Computed values

With HISS, we obtain for a (001)-oriented film of YAgS2 (~12 Å thick, indexed on the ordered crystal's axes) a VBM depth below vacuum of 6.3 eV.